Simulation summary

According to DFT (r2SCAN), Ga2AlAs3 [P31m, No. 157] has a heat of formation of -0.50 eV per atom. According to DFT (r2SCAN), In5GaP6 [C2, No. 5] has a heat of formation of -0.39 eV per atom. At the SevenNet-l3i5+D3(BJ) (machine-learned potential) level, a sheet of Mo5S7SeTe2 [Cm] (1 layer) shows a heat of formation of -0.71 eV per atom. At the SevenNet-l3i5+D3(BJ) (machine-learned potential) level, Sc2HfO5 [Cmcm, No. 63] shows a heat of formation of -3.61 eV per atom.